{"formula": "a-SiO2 with an OH site density of 4.1 sites/nm²", "case": "reaction O-H* + MoOCl4 → O-MoOCl3* + HCl at a full inhibitor layer of (dimethylamino)trimethylsilane (bound by SiMe3(NMe2) + H* → SiC3H9* + C2H7N; 2.8 per nm²), 1.45 nm² surface unit cell", "xc": "HSE06-D3(BJ)//r²SCAN+rVV10", "remark": "not checked against measurements; one patch of a glass that a learned potential made; the slab has a lower form", "ETS relative to the separated reactants [eV]": 1.79, "activation energy from the adsorbed state [eV]": 2.42, "ΔETS, inhibited minus uninhibited surface, each at its best site [eV]": 2.20, "E(adsorbed products) − E(separated reactants) [eV]": 0.51, "overall energy change of reaction from isolated reactants to isolated products [eV]": 0.78}
{"formula": "clean tungsten (110) surface", "case": "reaction Mo(MeCp)(CO)2(NO) → O* + C8H7MoNO2* (Mo(MeCp)(CO)2(NO) = dicarbonyl(methylcyclopentadienyl)(nitrosyl)molybdenum) at a full inhibitor layer of acetylacetone (enol) (bound by Hacac → C5H7O2* + ½ H2; 2.7 per nm²), less one molecule per cell,, 1.48 nm² surface unit cell", "xc": "rev-vdW-DF2//r²SCAN+rVV10", "remark": "not checked against measurements; from a constrained structure, not a true saddle", "ETS relative to the separated reactants [eV]": -6.02}
{"formula": "amorphous Si3N4, surface groups: 4.3 NH2/nm² + 4.3 NH/nm²", "case": "reaction N-H* + Ru(C6H6)(chd) → N-Ru(C6H6)(chd·H)* (Ru(C6H6)(chd) = (benzene)(1,3-cyclohexadiene)ruthenium) at a full inhibitor layer of acetic acid (bound by AcOH + NH2* → C2H3O2* + NH3; 4.3 per nm²), 1.16 nm² surface unit cell", "xc": "r²SCAN+rVV10", "remark": "not checked against measurements; a spectator ligand has slipped on or left its metal; its edge-sharing tetrahedra may be unusually reactive; one patch of a glass that a learned potential made; the slab has a lower form", "ETS relative to the separated reactants [eV]": 1.29, "activation energy from the adsorbed state [eV]": 2.09, "ΔETS, inhibited minus uninhibited surface, each at its best site [eV]": 0.36, "E(adsorbed products) − E(separated reactants) [eV]": 0.87}
{"formula": "bare Ru(0001)", "case": "reaction Hf(NMe2)4 → C8H23HfN4* + H* (by C-H scission; Hf(NMe2)4 = tetrakis(dimethylamido)hafnium) at a full inhibitor layer of 1-hexyne (bound by BuCCH → C6H9* + ½ H2; 6.3 per nm²), less one molecule per cell,, 1.57 nm² cell", "xc": "optB88-vdW//r²SCAN+rVV10", "remark": "not checked against measurements; from a constrained structure, not a true saddle", "ETS relative to the separated reactants [eV]": 3.51, "activation energy from the adsorbed state [eV]": 4.30, "ΔETS, inhibited minus uninhibited surface, each at its best site [eV]": 6.24}